When copper replacing one tantalum atom 0.6 Å below the nitrogen-terminated (10-11) face of ε-phase TaN is calculated with rev-vdW-DF2, the shortest d(Cu–Ta) is 2.66 Å.